Computed values

At the PBEsol level, the (001) surface of Ta3Nb8 in C2/m (6.2 Å film) shows a vacuum work function of 3.81 eV.